Calculated properties

Crystal & Symmetry & System & Theory & Result & experiment \\
\hline
Li2O & Fm-3m & at 2.5 GPa & GLLB-SC & hole eff. mass (directional harmonic avg.) 1.669 mₑ & - \\
calcite (CaCO3) & - & under uniaxial strain of -1.5% in the [0001] direction & r2SCAN meta-GGA & electron band mass 1.79 mₑ & - \\
NaI & Fm-3m, cubic & - & DFT (PBEsol) & bulk elastic modulus 17 GPa & bulk modulus = 15.1 GPa (rocksalt, 293 K) \\
rock salt BaSe & - & under 1.5 GPa & PET-OMAD-S (machine-learned potential) & bulk elastic modulus 43 GPa & BaSe (Fm-3m) at ambient pressure: bulk modulus = 41.5 GPa \\